Simulation summary

According to DFT (r2SCAN), a threefold-coordinated Ge atom with one dangling bond and three Ge neighbours, near the interface between Al2O3 and Ge(001) (top interface Al2O3/Ge(001), no. 1, 0.3 Å on the Ge side) (remark: one site in one model; one charge is only metastable; includes a wider rearrangement of the stack; the same calculation in HSE06 failed its lab check on Si and SiC) has an ε(+1/-1) − E_VBM, Ge of 0.62 eV.

According to hybrid DFT (HSE06), a threefold-coordinated Ge atom with one dangling bond and three Ge neighbours, near the interface between GeO2 and Ge(001) (in the germanium, 1.4 Å away from interface 2) (remark: one site in one model; one charge is only metastable; this method failed its lab check on Si and SiC) has an ε(+1/0) − E_VBM, Ge of -0.31 eV, an Ec − E(+1/0), Ge of 0.97 eV, an E(+1/0) − EV, with EV of amorphous GeO2 of 2.87 eV and a trap level (+1/0) below EC of a-GeO2 of 2.32 eV.

At the DFT (r2SCAN) level, a Si dangling bond (backed by two O and one Ge) near the interface of SiO2 on Ge(001) (1.1 Å deep in a-SiO2, measured from interface 2) (remark: one site in one model; one charge is only metastable; the same calculation in HSE06 missed its lab check) shows an ε(+1/-1) − E_VBM, Ge of 0.82 eV.

At the hybrid DFT (HSE06) level, a threefold-coordinated Ge atom with one dangling bond and three Ge neighbours, near the interface between HfO2 and Ge(001) (top interface HfO2/Ge(001), no. 1, 0.4 Å on the Ge side) (remark: one site in one model; this method failed its lab check on Si and SiC) shows an ε(0/-1) − E_VBM, Ge of 0.08 eV, an Ec − E(0/-1), Ge of 0.59 eV, an E(0/-1) − EV, with EV of amorphous HfO2 of 1.96 eV and a trap level (0/-1) below EC of a-HfO2 of 3.60 eV.